First-principles data

crystal, case, theory, remark, quadrupole coupling C_Q of ⁶⁷Zn [MHz]
a-InGaZnO₄, "Zn atom (bonded to 4 O; 3.81 Å from the defect) at interstitial H (charge -1; as H on metal; nearest metals Zn at 1.7 Å, Zn at 1.7 Å, Ga at 2.8 Å, Zn at 3.4 Å and Ga at 3.5 Å)", LAK on r2SCAN geometries, such values missed their lab check; a learned potential made the glass; usually not the lowest form at this charge; includes a lasting rearrangement of the glass, -17.8